DFT results

At the a collision-limit estimate on ωB97M(2)//PBE0-D3(BJ) level, the gas-phase reaction WF6(NH2Me) → WF6 + MeNH2 (remark: not checked against measurements; at the collision or kT/h limit) shows a log10 of an upper bound on the high-pressure rate constant in s⁻¹ (400 °C) of 13.1.

According to a collision-limit estimate on ωB97M-V//PBE0-D3(BJ), the gas-phase reaction [Lu(OtBu)3]2 → 2 Lu(OtBu)3 (remark: not checked against measurements) has a log10 of an upper bound on the high-pressure rate constant in s⁻¹ (200 °C) of -13.1, a log10 of an upper bound on the high-pressure rate constant in s⁻¹ (300 °C) of -6.7 and a log10 of an upper bound on the high-pressure rate constant in s⁻¹ (400 °C) of -2.1.

According to a collision-limit estimate on r²SCAN-D4//PBE0-D3(BJ), the gas-phase reaction SiHCl3 → SiCl3 + H (remark: not checked against measurements) has a log10 of an upper bound on the high-pressure rate constant in s⁻¹ (200 °C) of -23.2, a log10 of an upper bound on the high-pressure rate constant in s⁻¹ (300 °C) of -16.2 and a log10 of an upper bound on the high-pressure rate constant in s⁻¹ (400 °C) of -11.3.

According to a collision-limit estimate on ωB97M-V//PBE0-D3(BJ), the gas-phase reaction SeHCl → SeCl + H (remark: not checked against measurements) has a log10 of an upper bound on the high-pressure rate constant in s⁻¹ (200 °C) of -16.9, a log10 of an upper bound on the high-pressure rate constant in s⁻¹ (300 °C) of -11.2 and a log10 of an upper bound on the high-pressure rate constant in s⁻¹ (400 °C) of -7.2.